We ran transition-state theory on r²SCAN+rVV10 on MoO2Br2 adsorbed on a full inhibitor layer of aniline (bound by aniline + OH* → C6H6N* + H2O; 4.5 per nm²) on amorphous Al2O3 film surface with an areal OH density of 7.2/nm² (10 Pa gas pressure, 1.11 nm² cell) (remark: not checked against measurements; one patch of a glass that a learned potential made; the slab has a lower form; with estimated vibrations) and found that its log10 of the equilibrium site occupancy (fraction of sites) by the intact molecule at 400 °C, neglecting reactions is -11.6.

We ran transition-state theory on r²SCAN+rVV10 on HfI4 adsorbed on a full inhibitor layer of ethanol (bound by EtOH → C2H5O* + ½ H2; 5.7 per nm²) on bare Ru(0001) (1.57 nm² cell, gas at 10 Pa) (remark: not checked against measurements; it binds more strongly between the inhibitors; rates may be too high at low temperature; with estimated vibrations) and found that its log10 of the equilibrium site occupancy (fraction of sites) by the intact molecule at 250 °C, neglecting reactions is -9.4.

When tricarbonyl(1,3-cyclohexadiene)ruthenium adsorbed on methylated a-SiO2 slab modeling SiOCH, bearing 2.8 Si-CH3 groups and 1.4 OH groups per nm² (10 Pa gas pressure, 1.45 nm² cell) is calculated with transition-state theory on rev-vdW-DF2//r²SCAN+rVV10 (remark: not checked against measurements; one patch of a glass that a learned potential made; the slab may have a lower form), the log10 of the equilibrium site occupancy (fraction of sites) by the intact molecule at 250 °C, neglecting reactions is -9.5.

We ran transition-state theory on optB88-vdW//r²SCAN+rVV10 on MoOCl4 adsorbed on a full inhibitor layer of trimethoxy(propyl)silane (bound by Si(nPr)(OMe)3 → SiC5H13O2* + CH2O* + ½ H2; 2.0 per nm²) on bare W(110) surface (10 Pa gas pressure, 1.48 nm² cell) (remark: not checked against measurements; each molecule is taken to wait as the bound ion; the adsorbed precursor is ionized, so this holds only at about one per cell; with estimated vibrations) and found that its log10 of the equilibrium site occupancy (fraction of sites) by the intact molecule at 400 °C, neglecting reactions is 0.0.

When MoOF4 adsorbed on a full inhibitor layer of acetic acid (bound by AcOH + NH2* → C2H3O2* + NH3; 4.3 per nm²), less one molecule per cell, on amorphous Si3N4 with 4.3 NH2 and 4.3 NH per nm² (1.16 nm² cell, gas at 10 Pa) is calculated with transition-state theory on HSE06-D3(BJ)//r²SCAN+rVV10 (remark: not checked against measurements; one patch of a glass that a learned potential made; the slab has a lower form; with estimated vibrations), the log10 of the equilibrium site occupancy (fraction of sites) by the intact molecule at 400 °C, neglecting reactions is -4.1.

We ran transition-state theory on r²SCAN+rVV10 on MoO2Cl2 adsorbed on a full inhibitor layer of pivalic acid (bound by tBuCOOH → C5H9O2* + ½ H2; 3.9 per nm²) on bare TiN(100) (1.78 nm² cell, gas at 10 Pa) (remark: not checked against measurements; the adsorbed precursor is ionized, so this holds only at about one per cell; the reference layer relaxed to a lower form; with estimated vibrations) and found that its log10 of the equilibrium site occupancy (fraction of sites) by the intact molecule at 400 °C, neglecting reactions is -8.4.